* SnLaTe (space group P4/nmm, no. 129): r2SCAN+rVV10 ρ 6.79 g/cm³, E_compound − E_competing phases 49 meV atom⁻¹, E_coh 4.67 eV per atom, Fermi-level density of states 0.59 per eV per atom